HSE06 hybrid DFT gives lanthanum-site calcium in rhombohedral perovskite LaAlO3 (overall spin moment 2 μB when the defect charge is +1, 1 μB when it is 0) a mass-weighted displacement ΔQ between the charge states (+1/0) of 2.36 amu^½ Å and a largest displacement of an atom between the charge states (+1/0) of 0.16 Å. DD-r2SCAN predicts that Mg on Si's site next to P on C's site in 4H-SiC (P63mc) (on the quasi-cubic site of C and the quasi-cubic site of Si, net spin 3 μB at charge +2 and 2 μB at charge +1) (remark: the spin is unsure) has a mass-weighted displacement ΔQ between the charge states (+2/+1) of 0.92 amu^½ Å and a largest displacement of an atom between the charge states (+2/+1) of 0.07 Å. HSE06 hybrid DFT gives O interstitial close to the Si(001)/HfO2 interface (0.6 Å into the Si from interface 2, the lower (001) face of Si against HfO2, bonded to 2 Si at charge 0, bonded to 1 Hf + 1 Si at charge -2) (remark: one site in one model; one charge is only metastable; its rebonding leaves an atom further out short of a bond; its depth differs with its charge; this method missed its lab check; includes rebonding) a mass-weighted displacement ΔQ between the charge states (0/-2) of 17.6 amu^½ Å. r2SCAN meta-GGA predicts that hafnium-site iron in hafnon (HfSiO4) (overall spin moment 5 μB when the defect charge is -1, 4 μB when it is -2) has a mass-weighted displacement ΔQ between the charge states (-1/-2) of 1.39 amu^½ Å and a largest displacement of an atom between the charge states (-1/-2) of 0.08 Å. HSE06 hybrid DFT predicts that oxygen-site tellurium in bixbyite In2O3 (#206) (μ_tot(q = +3) = 1 μB, μ_tot(q = +2) = 0 μB, q = +3 in a metastable atomic configuration) (remark: it has rearranged away from the named sites; one charge is never the lowest (negative U)) has a mass-weighted displacement ΔQ between the charge states (+3/+2) of 9.57 amu^½ Å and a largest displacement of an atom between the charge states (+3/+2) of 0.62 Å. HISS gives an interstitial tungsten atom in alpha-Al2O3 (μ_tot(q = +6) = 0 μB, μ_tot(q = +5) = 1 μB, q = +5 in a metastable atomic configuration) (remark: the same atoms are lower as another defect; one charge is never the lowest (negative U); an unsure charge correction) a mass-weighted displacement ΔQ between the charge states (+6/+5) of 1.09 amu^½ Å and a largest displacement of an atom between the charge states (+6/+5) of 0.07 Å. HISS predicts that C on Si's site next to interstitial Cr in diamond cubic Si (Fd-3m) (net spin 5 μB at charge +1 and 4 μB at charge 0, in a metastable form at charge 0) (remark: the pair isn't bound at some charges; a lower electronic state isn't ruled out) has a mass-weighted displacement ΔQ between the charge states (+1/0) of 0.80 amu^½ Å and a largest displacement of an atom between the charge states (+1/0) of 0.07 Å. HSE06 hybrid DFT gives titanium-site zinc in anatase TiO2 (#141) (overall spin moment 1 μB when the defect charge is +1, 0 μB when it is 0) (remark: the same atoms are lower as another defect) a mass-weighted displacement ΔQ between the charge states (+1/0) of 2.63 amu^½ Å and a largest displacement of an atom between the charge states (+1/0) of 0.21 Å. HISS predicts that a nitrogen-on-boron antisite defect in BN (#216) (overall spin moment 0 μB when the defect charge is 0, 1 μB when it is -1) has a mass-weighted displacement ΔQ between the charge states (0/-1) of 1.87 amu^½ Å and a largest displacement of an atom between the charge states (0/-1) of 0.32 Å. HSE06 hybrid DFT gives Zn_Al near the a-Al2O3/a-In3GaZn2O8 interface (d = 0.3 Å from interface 1 into a-In3GaZn2O8, local coordination 5 × O) (remark: one site in one model; a metastable level; involves a charge at which the stack's own anions bond to each other; not converged with the cell's size; this method missed its lab check; includes rebonding) a mass-weighted displacement ΔQ between the charge states (+1/0) of 10.2 amu^½ Å. DD-r2SCAN predicts that the indium–vacancy pair in diamond-cubic Ge (#227) (overall spin moment 0 μB when the defect charge is -1, 1 μB when it is -2) (remark: it has rearranged away from the named sites; the spin is unsure; depends on the cell's size) has a mass-weighted displacement ΔQ between the charge states (-1/-2) of 0.61 amu^½ Å and a largest displacement of an atom between the charge states (-1/-2) of 0.02 Å. HISS predicts that an interstitial hydrogen atom paired with nitrogen-site oxygen in β-Si3N4 (N site, CN = 3 (Si), d_avg = 1.73 Å, M = 0 μB (q = +2), 1 μB (q = +1)) (remark: one charge is never the lowest (negative U); the pair isn't bound at some charges) has a mass-weighted displacement ΔQ between the charge states (+2/+1) of 3.24 amu^½ Å and a largest displacement of an atom between the charge states (+2/+1) of 0.53 Å. HSE06 hybrid DFT predicts that an interstitial nickel atom in monoclinic HfO2 (overall spin moment 0 μB when the defect charge is +2, 1 μB when it is +1) has a mass-weighted displacement ΔQ between the charge states (+2/+1) of 2.13 amu^½ Å and a largest displacement of an atom between the charge states (+2/+1) of 0.14 Å. HISS gives Si on Hf's site next to a vacancy of O in HfZrO4 (Pc) (on the O site with 2 Hf + 1 Zr neighbours at a mean 2.11 Å, net spin 1 μB at charge +1 and 0 μB at charge 0, in a metastable form at charge +1) (remark: it has rearranged away from the named sites; one charge is never the lowest (negative U)) a mass-weighted displacement ΔQ between the charge states (+1/0) of 3.39 amu^½ Å and a largest displacement of an atom between the charge states (+1/0) of 0.32 Å. DD-r2SCAN predicts that Ir on C's site in C (Fd-3m) (net spin 1 μB at charge 0 and 0 μB at charge -1) has a mass-weighted displacement ΔQ between the charge states (0/-1) of 1.72 amu^½ Å and a largest displacement of an atom between the charge states (0/-1) of 0.11 Å. HSE06 hybrid DFT gives a near-interface oxygen vacancy in the Al2O3/As-terminated GaAs(001) stack (located 5.9 Å into the amorphous Al2O3 film from interface 1, the upper As-terminated (001) GaAs surface, bonded to 3 Al atoms) (remark: one site in one model; one charge is only metastable; includes a wider rearrangement of the stack; not converged with the cell's size; a lower structure may be missing; this method missed its lab check; includes rebonding) a mass-weighted displacement ΔQ between the charge states (+2/0) of 21.8 amu^½ Å.